Within DFT (PBEsol), the Nb_Cd defect in hexagonal CdSe (25% Nb substitution) (remark: doubtful: the moment doesn't fit the electron count, so bands are partly filled on this k-mesh) is found to have a net spin moment of the cell of 2.378 μB and a largest spin moment on one atom of 1.504 μB. Within AM05, the neutral V_Mg defect (site 2 of 2) in Mg₂SnSiN₄ (space group P2₁) (32-atom simulation cell) is found to have a net spin moment of the cell of 2 μB and a largest spin moment on one atom of 0.407 μB. Within DFT (r2SCAN), the Re_Cd defect in CdAs₂ (space group I4₁22) (1 out of 8) is found to have a net spin moment of the cell of 0.994 μB and a largest spin moment on one atom of 0.541 μB. The neutral V_Cu defect in NaCu₂H₂Se₂O₁₀ (space group C2/m) (34-atom simulation cell) was studied in DFT (PBEsol), where its net spin moment of the cell equals 1 μB and its largest spin moment on one atom equals 0.321 μB.